## ordered Sn0.125Ge0.875 [Pmm2, orthorhombic], Sn_{Ge}^0 (site 3 of 7), simulation box of 32 atoms
PBE results
average outward displacement of the defect's nearest neighbors: 0.109 Å
maximum host-atom displacement Δr_max: 0.128 Å

## ordered Mo0.75W0.25GeSi [I4mm, tetragonal]
AM05 results
N(E) within ~0.4 eV of E_F: 0.178 states/eV per atom

## WSSe, freestanding sheet
HSEsol results
theoretical energy band gap: 2.35 eV

## Ga2AlP2As(010) [Cm, monoclinic], thickness t = 7.8 Å
PET-MAD-S 1.6 (machine-learned potential) results
specific surface energy: 0.85 J/m2

## orthorhombic tridymite (SiO2) [C222_1, orthorhombic], (110) facet, thickness t = 8.8 Å
PBE results
CBM depth below vacuum: 4.53 eV
observed: SiO2 (amorphous): electron affinity = 0.9 eV (300 K, approximate)

## titanium tantalum carbide (TiTaC), (11-20) surface slab, ≈9 Å thick, Ta → Al substitution at the outermost Ta sites
PBEsol results
N(E) within ~0.2 eV of E_F: 0.593 states/eV per atom

## C54 TiSi2(001), thickness t = 8.5 Å
PBEsol results
mean nearest-neighbour distance: 2.505 Å
height difference between the highest and lowest nuclei in the film: 6.405 Å
closest atom–atom distance: 2.481 Å

## ordered Ba0.5Sr0.5Si2(110) [C222_1, orthorhombic], thickness t = 13.3 Å
PBE results
theoretical energy band gap: 0.00 eV